Q: What does PBEsol give for InGaAl4N2P4 (Cm)?
A: The mean atomic volume is 17.4 Å^3/atom.